DFT results

DFT-r2SCAN run on chalcopyrite MgSiAs2 (I-42d), temperature: 300 finished: lattice thermal conductivity along the most conductive direction at 300 K (BTE, r2SCAN) = 21.43 W/m-K, isotope-pure κph at T = 300 K, averaged over directions (BTE, r2SCAN) = 21.43 W/m-K, four-phonon scattering rate of heat-carrying phonons normalized to their total rate at 300 K (Boltzmann equation, r2SCAN functional) = 10.1 %, thermal-conductivity-weighted median phonon mean free path at 300 K from r2SCAN BTE calculations = 229.4 nm, lattice thermal conductivity κa at 300 K from r2SCAN BTE calculations = 21.06 W/m-K, κph(300 K) parallel to b from the Peierls–Boltzmann equation at the r²SCAN level = 21.06 W/m-K
DFT-r2SCAN run on Nb3W (Immm), (010) facet finished: WF = 4.60 eV
DFT-r2SCAN run on CaZn2Ge2 (C2/m) finished: crystal density = 5.49 g/cm^3, crystal binding energy relative to isolated atoms = 2.94 eV atom⁻¹, density of states at the Fermi energy = 0.188 per eV per atom
Boltzmann equation in PET-MAD, on a structure that the potential relaxed and DFT didn't run on VFeRuAl (F-43m), temperature: 300 finished: off-diagonal share of the lattice thermal conductivity at 300 K in an MLIP-based BTE calculation = 0.00 %, 4ph share of the total scattering rate of heat-carrying phonons at 300 K (phonon BTE with an ML potential) = 4.0 %, MLIP-BTE mean free path Λ50 at 50% thermal conductivity accumulation at 300 K = 74.3 nm, a-axis lattice thermal conductivity at 300 K (BTE, machine-learned potential) = 35.00 W/m-K, MLIP-BTE κl ∥ b at 300 K = 35.00 W/m-K, c-axis phonon thermal conductivity κph at T = 300 K (Boltzmann transport equation, MLFF) = 35.00 W/m-K
DFT-PBEsol run on K6AlO3 (P-1), wavelength: 633, thickness: 10 finished: lowest of the three principal plasma energies = 1.74 eV, intermediate-to-maximum principal plasma frequency ratio = 0.74, power reflection coefficient at 633 nm = 56 %, −Re(ε)/Im(ε) at a wavelength of 633 nm = 1.42, CIELAB L* = 61, a* (redness/greenness) = 25
DFT-HSE06 run on L12 Ni3Ge (Pm-3m) finished: B (HSE06) = 212 GPa, HSE06 shear modulus G = 92 GPa, E (HSE06) = 241 GPa
Meep, on r2SCAN with the gap of HSE06 run on HfGeBr6 (R3) finished: WGP ER (λ = 193 nm) = 30.8 dB, transmittance of the wire-grid polariser at a wavelength of 193 nm = 28 %
G0W0@r2SCAN run on t-hafnium oxide finished: hole Fermi-surface complexity factor from one-shot GW = 6.1, G0W0 hole effective mass along the lightest direction = 1.65 m₀, G0W0 hole effective mass along the heaviest direction = 1.93 m₀, assured hole complexity factor (G0W0) = 2.8, assured G0W0 hole DOS effective mass = 2.82 m₀
r2SCANh run on Ga3GeSbSiSe3 (P21) finished: magnetization M = 0.00 μB/atom
DD-r2SCANH with spin-orbit coupling run on LuHfHO3 (R3m) finished: calculated band gap = 6.05 eV
r2SCAN+rVV10 run on W2Ga4Ge (P4/mbm) finished: intermediate-to-maximum principal plasma frequency ratio = 0.75, solar absorptance of a flat surface = 37 %, luminous transmittance in daylight (10 nm film) = 29 %, −Re(ε)/Im(ε) at a wavelength of 1064 nm = 0.47, power reflection coefficient at 1064 nm = 70 %, absolute reflectance anisotropy between polarizations at 1064 nm = 21 points
HSE06 fit to orders run on BeV4Se8 (F-43m), transition: Curie finished: mean-field estimate of the Curie point from Jij fitted to HSE06 spin-configuration energies = 886 K, θCW (HSE06, fit to magnetic configurations) = 886 K, magnon band width W_mag (HSE06 fit to spin configurations) = 420 meV, spin stiffness D (HSE06, fit to magnetic orderings) = 219 meV Å²